DFT results

r²SCAN+U gives CdCuO2 [I41/a] a density of 7.55 g/cm³. r²SCAN gives Pb5NiHo [P3] a density of 10.62 g/cm³, an energy relative to the most stable decomposition products of 52 meV per atom and a density of states at the Fermi level of 0.37 per eV per atom.